RPBE + Boltzmann transport predicts that ReBe2 (P63/mmc) (remark: the same calculation in r2SCAN missed its lab check) has an electron mean free path at 295 K, as ρλ over the phonon-limited resistivity (along a) of 5.83 nm, an electron mean free path at 295 K, as ρλ over the phonon-limited resistivity (along c) of 5.77 nm, a current-weighted electron mean free path at 295 K (along a) of 6.23 nm and a current-weighted electron mean free path at 295 K (along c) of 6.34 nm.
DD-RSH-CAM gives vanadium (V, which isn't a vacancy) on Sn's site in alpha-SnO (P4/nmm) (remark: this method missed its lab check) an only stable charge of 0.00 e.
ωB97M-V/SMD//B3LYP-D4 gives the second intermediate for Si-N bond breaking in wet etching of silicon nitride by aqueous HF2⁻ (cluster model Si(NH2)2F-NHSiH3) (2 further explicit waters, etchant at 1 mol/L, associative path; at this point: adduct) a Si-N Wiberg bond order (bond to the leaving group) of 0.77, an intrinsic atomic orbital charge on the central Si of 1.85 e and an intrinsic atomic orbital charge on the leaving N of -1.20 e.
r²SCAN+SOC + Boltzmann transport with a constant mean free path gives SnTa3S6 (P6_3/mcm) (structure optimized with r2SCAN) (remark: not checked against measurements) a transverse orbital magnetoresistance Δρ/ρ (averaged over three axes, with field times mean free path at 100 T nm) of 2.7 %, a transverse orbital magnetoresistance Δρ/ρ (averaged over three axes, with field times mean free path at 1000 T nm) of 71 %, a longitudinal orbital magnetoresistance Δρ/ρ (averaged over three axes, with field times mean free path at 100 T nm) of 0.039 % and a longitudinal orbital magnetoresistance Δρ/ρ (averaged over three axes, with field times mean free path at 1000 T nm) of 0.40 %.
ωB97X-D3(BJ) gives gaseous SOF⁺ (singlet, cation of: fluorooxosulfur) a S-O distance of 1.393 Å, a S-F distance of 1.509 Å and a F-S-O angle of 112 degrees.
r²SCAN gives a Si vacancy in hafnon (HfSiO4) (total magnetic moment 1 μB for q = -3 and 0 μB for q = -4, metastable configuration at q = -4) (remark: one charge is never the lowest (negative U); other motions may carry the capture; the carrier moves to other atoms on the way, and a lower barrier may exist; such barriers missed their lab check, and real ones can be far lower) a Marcus capture barrier (hole capture at charge -4) of 0.19 eV.
r²SCAN+rVV10//rev-vdW-DF2 predicts that the reaction CCCHCCC* → CHCCC* + C2* on Mo(321) (remark: not checked against measurements) has a reaction energy (each species adsorbed separately) of -0.70 eV.
HSE06 at r²SCAN's lattice gives the H interstitial in bromellite (BeO) (charge +1, C3v symmetry, local vibrational mode: the only one, mainly a stretch of O-H) a harmonic wavenumber of 3935 cm-1.
r²SCAN+rVV10//rev-vdW-DF2 gives Rh5B4 (P6_3/mmc) (remark: not checked against measurements; has imaginary modes) a formation energy of -0.41 eV/atom.
r²SCAN gives brittle cleavage parallel to the (01-12) crystallographic plane of Ru (P6_3/mmc) (fracture between adjacent planes of atoms initially 0.53 Å apart) a traction (at a rigid opening of 0.15 Å) of 25.0 GPa, a traction (at a rigid opening of 0.3 Å) of 37.6 GPa, a traction (at a rigid opening of 0.45 Å) of 42.4 GPa, a traction (at a rigid opening of 0.53 Å) of 43.0 GPa, a traction (at a rigid opening of 0.6 Å) of 42.7 GPa and a traction (at a rigid opening of 0.8 Å) of 39.7 GPa.
HSE06-D3(BJ)//r²SCAN+rVV10 predicts that the reaction Ti* + 4 F* + 2 Hacac(g) → Ti vacancy + TiF2(acac)2(g) + 2 HF(g) at a top Ti atom (originally bonded to 4 O and 2 F) on fluorinated anatase TiO2(101) with an F coverage of 10.3 nm⁻² (1.16 nm^2 surface supercell) (remark: r2SCAN+rVV10 missed its lab check on which materials etch) has an overall reaction energy per atom removed of 3.59 eV.
PBEsol gives polar orthorhombic Hf0.5Zr0.5O2 (space group 29) with a cation-site Ce fraction of 12.5% ((111) layer strained biaxially by 0%, random alloy modelled by a single Hf14Zr14Ce4O64 SQS, no domain walls, long axis as 1 and polarization direction as 3, fluorite taken as the nonpolar reference) (remark: not checked against measurements) a piezoelectric constant e33 of -1.44 C/m², a piezoelectric constant e31 of -1.32 C/m², a piezoelectric constant e32 of -1.40 C/m², a piezoelectric constant e15 of -0.14 C/m² and a piezoelectric constant e24 of 0.73 C/m².
RPBE//r²SCAN+rVV10 gives the reaction InCl(g) → InCl* (adsorption of a growth species) on H-covered InP(001)-2×2 (one H on each dimer, 1.39 nm² cell) (remark: not checked against measurements) an adsorption energy (negative if bound) of -0.26 eV.
r²SCAN on r²SCAN+rVV10 geometries predicts that an F atom (bonded to Mo; 4.3 Å above the adsorbate-free surface's top heavy atom; one of 2 alike) of intact adsorbed MoF6 on bare NiSi (010) substrate (Pnma axes, b < a, c) (0.89 nm⁻² coverage) (remark: the thin slab distorts; the surface is metastable, as it has a lower form; partly dissociated, with a bond stretched by over 18%; at best metastable, as a reacted form is lower; a charge-transfer final state, so the main line may lie higher) has a Bader charge of F (with the core hole, counting its charge) of 0.03 e and an adsorbate's gain of Bader electrons with the core hole (which overstates the charge transfer) of 0.74.
transition-state theory on rev-vdW-DF2//r²SCAN+rVV10 predicts that the reaction Cl* + Si2H6 → H* + SiH2(SiH3)Cl on Si0.5Ge0.5(100)-(2×1) with the dangling bond of each dimer atom saturated by one Cl (A = 1.22 nm², P = 10 Pa) (remark: this method missed its lab check on sticking probabilities; a lower path may exist; a lower, reacted state exists; one random arrangement of the alloy) has a log10 of the net rate per site in s⁻¹, ignoring competing reactions (150 °C) of -13.3, a log10 of the net rate per site in s⁻¹, ignoring competing reactions (250 °C) of -10.7, a log10 of the net rate per site in s⁻¹, ignoring competing reactions (350 °C) of -8.8 and a log10 of the net rate per site in s⁻¹, ignoring competing reactions (450 °C) of -7.5.
PBEsol + Boltzmann transport with a constant mean free path gives NiSbS (P213) (r2SCAN structure) (remark: not checked against measurements) a transverse orbital magnetoresistance Δρ/ρ (averaged over three axes, with field times mean free path at 100 T nm) of 1.3 %, a transverse orbital magnetoresistance Δρ/ρ (averaged over three axes, with field times mean free path at 1000 T nm) of 57 %, a longitudinal orbital magnetoresistance Δρ/ρ (averaged over three axes, with field times mean free path at 100 T nm) of 0.73 % and a longitudinal orbital magnetoresistance Δρ/ρ (averaged over three axes, with field times mean free path at 1000 T nm) of 21 %.
PBE0-D3(BJ) predicts that gaseous Mo(CO)6 has a Mo-C distance (centre to ligand) of 2.051 Å, an intrinsic atomic orbital charge on the central Mo of 0.21 e and a Bader charge on the central Mo of 1.33 e.
r²SCAN+rVV10 predicts that a full inhibitor layer of 1,2-ethanedithiol (bound by ethanedithiol → C2H5S2* + H*, opening a bond of the surface) on a-SiO2 slab with 4.1 surface OH per nm² (3.4 molecules per nm² in a 1.45 nm² surface cell) (remark: one patch of a glass that a learned potential made; sensitive to the site; the slab has a lower form; this layer may not form) has a diameter of the widest opening once the most weakly held molecule is removed of 3.6 Å, a fraction of the surface covered by the molecules' van der Waals spheres of 0.87, a diameter of the widest opening of 2.1 Å and a mean height of the molecules' top atoms above the surface of 3.5 Å.
optB86b-vdW on r²SCAN geometries predicts that Hf on the Sc site in Al3Sc (Pm-3m) (remark: not checked against measurements) has a solution energy (against bulk Hf and bulk Sc) of 0.31 eV.
rev-vdW-DF2 predicts that MoO2I* → MoOI* + O* on the Si-terminated tetragonal MoSi2(112) surface (remark: this method missed its lab check; the surface itself rearranges; only an estimate, as no saddle converged) has an activation barrier from the adsorbed reactant of 0.62 eV.
PBE0-D3(BJ)//ωB97X-D3(BJ) gives the gas-phase dissociative electron attachment e⁻ + SnH3(NHMe) → SnH3 + NHMe⁻ (remark: not checked against measurements) a thermochemical threshold energy at 0 K of 2.40 eV.
PBE0-D3(BJ)//ωB97X-D3(BJ) predicts that gaseous TeCl⁺ (triplet, cation of: tellurium monochloride) (remark: the singlet is spin-contaminated, so the true gap is probably about twice this) has an electronic energy of the singlet relative to the triplet of 0.31 eV.
HSE06-D3(BJ)//r²SCAN+rVV10 predicts that the etch step *Zr + *OH + HF(g) → *Zr-F + H2O(g) (HF turning OH into H2O; once the site has reacted with 1 HF) on adsorbate-free m-ZrO2(-111) (1.33 nm^2 surface supercell) (remark: not checked against measurements; no saddle was found; the barrier from the intact adsorbed state is unknown) has an overall barrier (largest rise from any state to a later one, desorption included) of 0.86 eV.
PW6B95-D3(BJ)//ωB97X-D3(BJ) gives the gas-phase silylation Ir(acac)(CO)2 + Si2H6 → Ir(SiH3)(CO)2 + SiH3OC(CH3)(CHC(CH3)(O)) (acac: acetylacetonate) (remark: not checked against measurements) a reaction enthalpy at 298 K of 83.1 kJ/mol.